First-principles data

## monoclinic Pt$_6$STe$_5$ (space group Cm)
PET-MAD-S 1.6 (machine-learned potential) results
bulk modulus: 54 GPa

## hexagonal WSiC$_2$ (space group P6$_3$mc)
SevenNet-l3i5 (machine-learned potential) results
bulk modulus: 291 GPa